Simulation summary

formula  symmetry  system  lab value  theory  remark  result
ScInW2O8  P-3m1  at 4 GPa  -  r²SCAN  -  static dielectric constant ε0 12.3
As₄SeS  P1̄, triclinic  -  -  PBE0+SOC  -  theoretical minimum vertical band gap 1.190 eV
InBiTa₂O₈  P1̄, triclinic  -1.6% biaxial strain in the (001) plane  -  MACE-MPA-0 (machine-learned potential)  without LO-TO splitting  highest Γ-point phonon frequency 830 cm⁻¹
SrCaPt₂Al  Imm2, orthorhombic  -  -  PET-MAD-S 1.6 (machine-learned potential)  without LO-TO splitting  highest Γ-point phonon frequency 318 cm⁻¹
1T-vanadium(IV) selenide  -  +1.6% biaxial strain in the (0001) plane  -  LDA  -  total magnetic moment per atom 0.17 μB/atom
RbMgCl3  Pm-3m  +1% biaxial strain in the (110) plane, other dimensions held  -  PET-OMAD-S+D3(BJ) (machine-learned potential)  -  strain energy Es 1.317 meV/atom; average in-plane stress (σxx + σyy)/2 (tensile > 0) 0.868 GPa
strontium monoxide  P6₃/mmc, hexagonal  -  SrO (Fm-3m): band gap = 5.7 eV  MGGAC  -  theoretical E_gap 3.66 eV
NiAl₄  R3̄m, rhombohedral  -  -  WC  -  average DOS within approximately ±0.2 eV of the Fermi level 0.373 states/eV per atom
hafnium germanate  I4₁/amd, tetragonal  -  -  PBEsol  -  c33 457.2 GPa; c44 90.34 GPa; Poisson's ratio (Voigt–Reuss–Hill average) 0.315; longitudinal sound velocity vl (polycrystalline) 6.646 km s⁻¹; polycrystalline transverse sound velocity 3.453 km s⁻¹; Debye temperature (elastic) 508.2 K
ZnTeO₄  P2/c, monoclinic  -  -  PBEsol  without LO-TO splitting  highest Γ-point phonon frequency 751 cm⁻¹
HfTa₂  P6̄2m, hexagonal  -  -  LDA  -  average DOS within approximately ±0.2 eV of the Fermi level 1.471 states/eV per atom
MgCdZn₂S₄  P4̄2m, tetragonal  -2% biaxial strain in the (001) plane  -  HSE06  -  theoretical E_gap 3.15 eV